DFT results

EAM (force field) predicts that Pt3Fe (Pm-3m) (in the Ni3Fe lattice) has a shear modulus (Hill average) of 63.08 GPa, a Young's modulus (Hill average) of 183.3 GPa, an elastic constant C11 of 669.9 GPa, an elastic constant C12 of 636.8 GPa, an elastic constant C44 of 140.5 GPa and a Poisson's ratio (Hill average) of 0.453.
SevenNet-0 (machine-learned potential) predicts that MgCd2Zn5S8 (P3m1) has a shear modulus (Hill average) of 23.46 GPa, a Young's modulus (Hill average) of 62.45 GPa, an elastic constant C11 of 94.22 GPa, an elastic constant C12 of 47.71 GPa, an elastic constant C13 of 40.31 GPa and an elastic constant C33 of 109.5 GPa.
DFT-PBEsol predicts that In6PAs5 (P3m1) has a shear modulus (Hill average) of 26.23 GPa, a Young's modulus (Hill average) of 68.23 GPa, an elastic constant C11 of 97.45 GPa, an elastic constant C12 of 39.97 GPa, an elastic constant C13 of 33.61 GPa and an elastic constant C33 of 104.3 GPa.
PET-MAD-S 1.6+D3(BJ) (machine-learned potential) gives ZrSiSe (P4/nmm) a shear modulus (Hill average) of 66.02 GPa, a Young's modulus (Hill average) of 160.2 GPa, an elastic constant C11 of 202.0 GPa, an elastic constant C12 of 65.68 GPa, an elastic constant C13 of 70.15 GPa and an elastic constant C33 of 90.13 GPa.
DFT-PBE predicts that CaSrSn2O6 (Fm-3m) has a shear modulus (Hill average) of 87.21 GPa, a Young's modulus (Hill average) of 218.6 GPa, an elastic constant C11 of 287.7 GPa, an elastic constant C12 of 77.45 GPa and an elastic constant C44 of 76.96 GPa.
PET-OMat-S (machine-learned potential) predicts that Si8C5Ge3 (Cm) has a shear modulus (Hill average) of 85.20 GPa, a Young's modulus (Hill average) of 209.3 GPa, a Poisson's ratio (Hill average) of 0.228, a Vickers hardness (empirical estimate) of 12.87 GPa, a longitudinal speed of sound in a polycrystal of 8.027 km/s and a transverse speed of sound in a polycrystal of 4.763 km/s.
DFT-PBEsol predicts that Hf2GeSiS2 (P-4m2) has a shear modulus (Hill average) of 94.69 GPa, a Young's modulus (Hill average) of 232.4 GPa, an elastic constant C11 of 257.2 GPa, an elastic constant C12 of 86.82 GPa, an elastic constant C13 of 82.29 GPa and an elastic constant C33 of 260.8 GPa.
MACE-MPA-0 (machine-learned potential) gives Mg2TiHfO6 (R3) a shear modulus (Hill average) of 78.81 GPa, a Young's modulus (Hill average) of 201.3 GPa, an elastic constant C11 of 294.6 GPa, an elastic constant C12 of 122.0 GPa, an elastic constant C13 of 75.38 GPa and an elastic constant C33 of 237.5 GPa.
MACE-MPA-0 (machine-learned potential) predicts that TaWC (C2/m) has a shear modulus (Hill average) of 115.7 GPa and a Young's modulus (Hill average) of 307.9 GPa.
GFN1-xTB (tight binding) predicts that InGa2P3 (Imm2) has a shear modulus (Hill average) of 35.56 GPa, a Young's modulus (Hill average) of 91.53 GPa, a Poisson's ratio (Hill average) of 0.287, a Vickers hardness (empirical estimate) of 5.370 GPa, a longitudinal speed of sound in a polycrystal of 5.383 km/s and a transverse speed of sound in a polycrystal of 2.942 km/s.
DFT-PBEsol predicts that Ti3VO8 (Cm) has a shear modulus (Hill average) of 63.92 GPa, a Young's modulus (Hill average) of 172.9 GPa and a largest spin moment on one atom of 0.655 μB.
PET-OMat-S (machine-learned potential) gives Sc6BSnSi (P-6) a shear modulus (Hill average) of 43.49 GPa, a Young's modulus (Hill average) of 110.0 GPa, an elastic constant C11 of 124.3 GPa, an elastic constant C12 of 46.08 GPa, an elastic constant C13 of 59.92 GPa and an elastic constant C33 of 122.5 GPa.
MACE-MPA-0 (machine-learned potential) gives CaHfPd7Hg3 (Pm) a shear modulus (Hill average) of 26.02 GPa and a Young's modulus (Hill average) of 68.76 GPa.
MACE-MPA-0 (machine-learned potential) predicts that TaAlCo6 (P-6m2) has a shear modulus (Hill average) of 65.19 GPa, a Young's modulus (Hill average) of 176.1 GPa, an elastic constant C11 of 292.1 GPa, an elastic constant C12 of 184.9 GPa, an elastic constant C13 of 118.2 GPa and an elastic constant C33 of 344.0 GPa.
PET-OMat-S (machine-learned potential) predicts that ScGa2Al3N6 (Cm) has a shear modulus (Hill average) of 89.92 GPa and a Young's modulus (Hill average) of 229.4 GPa.
MACE-MPA-0 (machine-learned potential) gives LiCo6B4 (P-6m2) a shear modulus (Hill average) of 100.1 GPa, a Young's modulus (Hill average) of 260.2 GPa, an elastic constant C11 of 367.0 GPa, an elastic constant C12 of 163.0 GPa, an elastic constant C13 of 162.3 GPa and an elastic constant C33 of 263.0 GPa.